Simulation summary

Task: estimate the r2SCAN+rVV10 result for the thallium gold chloride Tl5AuCl4 [No. 87].
Answer: ⟨q_Bader⟩(Tl) 0.68 e, ⟨q_Bader⟩(Au) -0.53 e and ⟨q_Bader⟩(Cl) -0.71 e

Task: estimate the DFT-r2SCAN result for intermetallic V4Mn3Rh [No. 123].
Answer: ⟨q_Bader⟩(V) 0.73 e, ⟨q_Bader⟩(Mn) -0.45 e and ⟨q_Bader⟩(Rh) -1.57 e

Task: estimate the DFT-r2SCAN result for Y4SbS2 [No. 63].
Answer: ⟨q_Bader⟩(Y) 1.44 e, ⟨q_Bader⟩(Sb) -2.06 e and ⟨q_Bader⟩(S) -1.84 e

Task: estimate the DFT-r2SCAN result for intermetallic V13Fe2 [No. 2].
Answer: ⟨q_Bader⟩(V) 0.18 e and ⟨q_Bader⟩(Fe) -1.20 e

Task: estimate the DFT-r2SCAN result for intermetallic Ca8IrPd2 [No. 12].
Answer: ⟨q_Bader⟩(Ca) 1.15 e, ⟨q_Bader⟩(Ir) -3.58 e and ⟨q_Bader⟩(Pd) -2.82 e

Q: What does DFT-r2SCAN give for the palladium rhodium fluoride PdRhF6 [No. 14]?
A: The ⟨q_Bader⟩(Pd) is 1.58 e, the ⟨q_Bader⟩(Rh) is 1.82 e and the ⟨q_Bader⟩(F) is -0.57 e.

Task: estimate the DFT-r2SCAN result for the lanthanum iron platinum nitride La2FePtN [No. 123].
Answer: ⟨q_Bader⟩(La) 1.55 e, ⟨q_Bader⟩(Fe) 0.27 e, ⟨q_Bader⟩(Pt) -1.70 e and ⟨q_Bader⟩(N) -1.66 e

Task: estimate the r2SCAN+rVV10 result for Li2TlSbBr6 [No. 148].
Answer: ⟨q_Bader⟩(Li) 0.91 e, ⟨q_Bader⟩(Tl) 0.73 e, ⟨q_Bader⟩(Sb) 1.44 e and ⟨q_Bader⟩(Br) -0.66 e